Simulation summary

LAK on r2SCAN geometries run on amorphous InGaZnO4 (cooled at 3 K/ps), O atom (bonded to 1 In, 1 Ga and 1 Zn; 2.79 Å from the defect) at an O vacancy holding one H (charge +1; as H on metal; the missing O was bonded to 2 Ga and 1 Zn; nearest metals Ga at 1.8 Å, Ga at 2.0 Å, Zn at 2.7 Å, Zn at 2.9 Å and Zn at 3.2 Å) (remark: such values missed their lab check; a learned potential made the glass) finished: quadrupole coupling C_Q of ¹⁷O = -4.47 MHz